DFT results

## amorphous InGaZnO4 with a low mass density of 5.24 g cm⁻³, In atom (bonded to 6 O; 2.57 Å from the defect) at interstitial H (charge -1; as a hydroxyl; nearest metals In at 2.6 Å, In at 2.6 Å, Ga at 2.7 Å, Ga at 2.8 Å and In at 2.8 Å)
LAK on r2SCAN geometries results
remark: such values missed their lab check, which had only other elements; a learned potential made the glass; metals trap two of the electrons, and in HSE06 such forms are almost never as stable as charge +1; the sign means little, as η is near 1
C_Q (e²qQ/h) of ¹¹⁵In: -238 MHz